DFT results

DFT-r2SCAN predicts that YZn13 (Fm-3c) has a V/N of 15.3 Å³ per atom.
DFT-r2SCAN gives Y₆PtS₅ (C2/m) a bulk modulus B0 of 85 GPa.
r2SCAN + SOC predicts that BaGa₂SnSe₆ (C2/c) has a hole-band spin splitting of 0.00 meV, a valence-band spin-splitting constant of 0.00 eV Å, a spin-orbit-induced spin splitting in the conduction band of 0.00 meV and a conduction-band spin-splitting coefficient α of 0.00 eV Å.
DFT-r2SCAN predicts that Sc₅Sn₂As (I4/mcm) has a V/N of 22.4 Å³ per atom.
DFT-r2SCAN gives La₄IrSn₈ (Pmm2) a theoretical bandgap energy of 0.00 eV.
DFT-r2SCAN predicts that Zr₃V₂Ga₄ (Pnma) has a magnetic moment per atom of 0.00 μB per atom.
DFT-r2SCAN predicts that Nb₂FeRuAs₂ (Pm) has a C11 of 314 GPa, a C12 of 143 GPa, a C13 of 139 GPa, a C22 of 309 GPa, a C23 of 139 GPa and a C33 of 320 GPa.
DFT-HSE06 predicts that C₇H₁₅N₃O₅ (P2₁) has a theoretical bandgap energy of 6.64 eV.